clean Si(100)-p(2×2) with buckled dimers, surface Si atom (bonded to 3 Si, and to P of the adsorbate; 0.5 Å below the adsorbate-free surface's top heavy atom) beside intact adsorbed PCl3, coverage 0.85 × 10¹⁴ cm⁻² / r2SCAN ΔSCF on r2SCAN+rVV10 geometries (remark: its lab check passed, but had no case like this; at best metastable, as a reacted form is lower) / Si 2p3/2 BE (vs. E_vac of the adsorbate-free surface, one-point calibration to experiment): 104.85 eV / Si 2p3/2 core-level shift with respect to the substrate line: 0.61 eV / Si 2p3/2 XPS shift due to initial-state effects, measured from the substrate's own peak: 0.54 eV / final-state (screening) contribution to the Si 2p3/2 binding energy shift from the substrate line: 0.07 eV